DFT results

Crystal & Space group & Theory & Electronic permittivity by r2SCAN \\
\hline
Cs4MgBr6 & R-3c & r²SCAN & 2.74 \\
ZnBe$_2$S$_3$ & Fdd2 & r²SCAN & 5.14 \\
Tl2TeO3 & P21/c & r²SCAN & 5.45 \\
double perovskite NaLaMgWO$_6$ & C2/m & r²SCAN & 4.10 \\
Hg$_3$Al$_2$Se$_6$ & C2 & r²SCAN & 7.58 \\
ZnAlSbS & R3m & r²SCAN & 7.85 \\
Cs$_2$ZrGe$_3$O$_9$ & P6$_3$/m & r²SCAN & 3.12 \\
Cs2CdTe2 & Ibam & r²SCAN & 4.39 \\
Nb$_2$O$_2$(Se$_2$O$_5$)(SeO$_3$)$_2$ & Pc & r²SCAN & 4.37 \\
Y$_3$GaO$_6$ & Cmc2$_1$ & r²SCAN & 3.84 \\
GaAl$_2$P$_3$ & Cc & r²SCAN & 7.96 \\
ScInS$_3$ & I4$_1$/amd & r²SCAN & 6.34 \\